PBEsol run on TiNbN2 (space group P4/mmm, #123) finished: density of states within about 0.2 eV of the Fermi energy = 0.462 states/eV per atom
PBE+D3(BJ) run on Hf2SSe2Te (space group P3m1, #156), +1.12% shear, axes [11-20] and [0001] (remark: doubtful) finished: density of states within about 0.2 eV of the Fermi energy = 0.197 states/eV per atom
PBEsol run on SrHg2As2 (space group I4/mmm), on the lattice of BaHg2As2 finished: density of states within about 0.2 eV of the Fermi energy = 0.481 states/eV per atom
PBEsol run on MnSnO3 (space group R3c), at 2.5 GPa (remark: doubtful) finished: density of states within about 0.2 eV of the Fermi energy = 0.098 states/eV per atom, spin polarization P close to the Fermi level = 79.05 %
AM05 run on La2CrO4 (space group I4/mmm) finished: density of states within about 0.2 eV of the Fermi energy = 0.363 states/eV per atom, spin polarization P close to the Fermi level = -48.66 %, maximum local spin moment = 2.192 μ_B
PBEsol run on beta-MgPd3 finished: density of states within about 0.2 eV of the Fermi energy = 0.994 states/eV per atom, G_Hill = 48.11 GPa, Young's modulus (Voigt–Reuss–Hill average) = 130.6 GPa, C11 = 184.7 GPa, C12 = 135.9 GPa, C44 = 75.62 GPa
rev-vdW-DF2 run on shandite-type Ni3Sn2S2 (space group R-3m, #166) finished: density of states within about 0.2 eV of the Fermi energy = 0.498 states/eV per atom
r2SCAN run on Mn2Co3Au3 (space group P-4m2, #115) finished: density of states within about 0.2 eV of the Fermi energy = 0.522 states/eV per atom, spin polarization P close to the Fermi level = -51.35 %, maximum local spin moment = 3.856 μ_B
LDA run on VMoCSi (space group P3m1, #156) finished: density of states within about 0.2 eV of the Fermi energy = 0.754 states/eV per atom, Fermi-surface average of vF = 2.488 10⁵ m/s
LDA run on SnGe3 (space group R3m, #160), (11-20) biaxial strain, ε∥ = +2%, ε⊥ = 0 finished: density of states within about 0.2 eV of the Fermi energy = 0.086 states/eV per atom
PBEsol run on TaReSe4 (space group P-6m2, #187), 1 GPa finished: density of states within about 0.2 eV of the Fermi energy = 0.774 states/eV per atom
PBEsol run on NbMoAs2 (space group Pmm2), +3% biaxial strain in the (010) plane, other dimensions held finished: density of states within about 0.2 eV of the Fermi energy = 0.470 states/eV per atom, Fermi-surface average of vF = 3.481 10⁵ m/s, strain energy = 31.12 meV per atom, ⟨σ∥⟩ (tension positive) = 9.655 GPa
PBE run on Pd3Ni3GeSi2 (space group P-6, #174) finished: density of states within about 0.2 eV of the Fermi energy = 0.271 states/eV per atom
PBE run on ZrN (space group P63/mmc, #194) finished: density of states within about 0.2 eV of the Fermi energy = 0.278 states/eV per atom, Fermi-surface average of vF = 4.761 10⁵ m/s
PW91 run on fluorite-type CoSi2 (space group Fm-3m, #225) finished: density of states within about 0.2 eV of the Fermi energy = 0.353 states/eV per atom, Fermi-surface average of vF = 7.354 10⁵ m/s
PBEsol run on CaFeO2 (space group P4/mmm) finished: density of states within about 0.2 eV of the Fermi energy = 0.444 states/eV per atom, Fermi-surface average of vF = 3.787 10⁵ m/s, spin polarization P close to the Fermi level = -57.53 %, maximum local spin moment = 2.494 μ_B
GFN1-xTB (tight binding) run on Ti2SeS (space group Imm2, #44), (100) biaxial strain, ε = -0.75% finished: density of states within about 0.2 eV of the Fermi energy = 2.691 states/eV per atom, Fermi-surface average of vF = 0.524 10⁵ m/s, strain energy = 0.803 meV per atom, ⟨σ∥⟩ (tension positive) = -1.210 GPa
PBEsol run on HfW2CN2 (space group P-3m1, #164) finished: density of states within about 0.2 eV of the Fermi energy = 0.420 states/eV per atom
PBEsol run on Ce2TeS (space group P4/mmm, #123) (remark: doubtful) finished: density of states within about 0.2 eV of the Fermi energy = 3.216 states/eV per atom, spin polarization P close to the Fermi level = 62.92 %
r2SCAN run on rock-salt LaP (space group Fm-3m, #225) (remark: doubtful: the k-mesh, or the interpolation on it, may be too coarse) finished: density of states within about 0.2 eV of the Fermi energy = 0.064 states/eV per atom
PBEsol run on La2FeAlO6 (space group P4/mmm, #123) finished: density of states within about 0.2 eV of the Fermi energy = 0.259 states/eV per atom, spin polarization P close to the Fermi level = -58.04 %
optB88-vdW run on SiGe (space group R-3m, #166), in the SiSn lattice (remark: doubtful) finished: density of states within about 0.2 eV of the Fermi energy = 0.054 states/eV per atom
PBEsol run on MnSiSb2 (space group P3m1, #156), (0001) biaxial strain, ε = +3% finished: density of states within about 0.2 eV of the Fermi energy = 0.480 states/eV per atom, Fermi-surface average of vF = 4.263 10⁵ m/s, spin polarization P close to the Fermi level = -31.37 %, maximum local spin moment = 3.429 μ_B
PBE run on GeSi2C2Sn (space group Cm, #8) finished: density of states within about 0.2 eV of the Fermi energy = 0.098 states/eV per atom